formula, system, theory, remark, "shortest H–Be bond length, q = -3 [angstrom]", "distance of the H atom from the lattice site, charge -3 [angstrom]"
wurtzite beryllium oxide, H substitutional on O, HSE06, this charge state isn't settled, 1.36, 1.44